DFT results

hybrid DFT (HSE06) predicts that Sc$_{2}$DyK$_{3}$O$_{6}$ [I$\bar{4}$2d] has a volume of 19 Å³/atom.
r2SCAN+rVV10 predicts that GeSiS$_{3}$ [Pc] has a volume of 24 Å³/atom.
DFT (r2SCAN) predicts that Zr$_{6}$Hf$_{5}$N$_{15}$ [C2/m] has a volume of 13 Å³/atom.
r2SCAN+U gives Ba$_{4}$Mn$_{4}$SbO$_{28}$P$_{7}$ [P1] a volume of 14 Å³/atom.